First-principles data

| Compound | Functional | Remark | Result |
|---|---|---|---|
| Pd adatom at a close-packed Cu(100) step | transition-state theory on RPBE with r²SCAN+rVV10's prefactor | the same calculation in r2SCAN+rVV10 missed its lab check on barriers | hop-over (roll-over) step-descent rate per path at 25 °C 6.6e-05 s⁻¹; hop-over (roll-over) step-descent rate per path at 100 °C 0.15 s⁻¹; hop-over (roll-over) step-descent rate per path at 250 °C 1000 s⁻¹; hop-over (roll-over) step-descent rate per path at 400 °C 130000 s⁻¹ |
| isolated Mn adatom on Ir(111) at an A step (square microfacet) | transition-state theory on PBEsol with r²SCAN+rVV10's prefactor | the same calculation in r2SCAN+rVV10 missed its lab check on barriers | hop-over (roll-over) step-descent rate per path at 25 °C 3.1e+06 s⁻¹; hop-over (roll-over) step-descent rate per path at 100 °C 4.8e+07 s⁻¹; hop-over (roll-over) step-descent rate per path at 250 °C 1.1e+09 s⁻¹; hop-over (roll-over) step-descent rate per path at 400 °C 6e+09 s⁻¹ |
| isolated Pt adatom on Ru(0001) at an A step (square microfacet) | transition-state theory on RPBE with PBEsol's prefactor | the same calculation in r2SCAN+rVV10 missed its lab check on barriers | hop-over (roll-over) step-descent rate per path at 25 °C 1100 s⁻¹; hop-over (roll-over) step-descent rate per path at 100 °C 80000 s⁻¹; hop-over (roll-over) step-descent rate per path at 250 °C 1e+07 s⁻¹; hop-over (roll-over) step-descent rate per path at 400 °C 1.5e+08 s⁻¹ |
| Mg/Mg(0001), single adatom at a B-type step | transition-state theory on PBEsol with r²SCAN+rVV10's prefactor | the same calculation in r2SCAN+rVV10 missed its lab check on barriers | hop-over (roll-over) step-descent rate per path at 25 °C 1.3e+10 s⁻¹; hop-over (roll-over) step-descent rate per path at 100 °C 3.5e+10 s⁻¹ |
| isolated Bi adatom at the B-type step (triangular microfacet) on Zn(0001) | transition-state theory on RPBE with r²SCAN+rVV10's prefactor | the same calculation in r2SCAN+rVV10 missed its lab check on barriers; the adatom is metastable, as it's lower once it enters or rearranges the surface | hop-over (roll-over) step-descent rate per path at 25 °C 420 s⁻¹; hop-over (roll-over) step-descent rate per path at 100 °C 36000 s⁻¹; hop-over (roll-over) step-descent rate per path at 250 °C 5.8e+06 s⁻¹; hop-over (roll-over) step-descent rate per path at 400 °C 9.8e+07 s⁻¹ |
| isolated Co adatom on Re(0001) at an A step (square microfacet) | transition-state theory on RPBE with r²SCAN+rVV10's prefactor | the same calculation in r2SCAN+rVV10 missed its lab check on barriers; functionals disagree on its spin | hop-over (roll-over) step-descent rate per path at 25 °C 90 s⁻¹; hop-over (roll-over) step-descent rate per path at 100 °C 13000 s⁻¹; hop-over (roll-over) step-descent rate per path at 250 °C 3.5e+06 s⁻¹; hop-over (roll-over) step-descent rate per path at 400 °C 7.9e+07 s⁻¹ |